Crystal & Symmetry & Theory & Calculated band gap [eV] \\
\hline
InGe$_{6}$Te$_{8}$ & R$\bar{3}$, No. 148 & rMS-RPBEl & 0.00 \\